Simulation summary

formula; symmetry; system; method; median heat-carrier MFP [nm]; thermal-conductivity-weighted median phonon group velocity [km s⁻¹]; median τ of heat-carrying phonons [ps]
orthorhombic calcium platinum oxide Ca2PtO4; Cmmm; at 300 K; r²SCAN; 55; 3.2; 17
tetragonal silver copper vanadium oxide AgCuVO4; I-4; at 300 K; r²SCAN; 6.7; 1.8; 2.8
double perovskite NaLa2OsO6; -; at 600 K; r²SCAN; 16; 2.6; 5.4
trigonal strontium aluminum tungsten oxide Sr3Al2WO9; P-3m1; at 300 K; r²SCAN; 24; 3.7; 6.9
Cu3V2O8; P21/c; at 300 K; r²SCAN; 49; 3.2; 14
monoclinic calcium manganese zirconium oxide Ca2MnZrO6; P21/c; at 300 K; r²SCAN+U; 38; 3.9; 7.5
Nb2Ir2InSb; I-42d; at 300 K; r²SCAN; 83; 2.5; 27
trigonal silver magnesium chromium fluoride AgMgCrF6; P-31c; at 300 K; r²SCAN+U; 8.2; 1.9; 4.2
β-magnesium chloride; -; at 300 K; r²SCAN+rVV10; 16; 3.1; 4.4
rhombohedral GdScO3 (gadolinium scandate); R-3; at 300 K; r²SCAN; 89; 3.1; 21
FeSi-type PtAl; -; at 600 K; r²SCAN; 16; 2.1; 7.9
orthorhombic strontium zinc bismuth antimonide Sr2ZnBiSb; Cmc21; at 300 K; r²SCAN+rVV10; 17; 1.5; 10